In2ZrCl6 (No. 225) | HSE06 | theoretical bandgap: 3.67 eV
Cr2Fe3B4 (No. 71) | r²SCAN | G: 175 GPa | Young's modulus: 412 GPa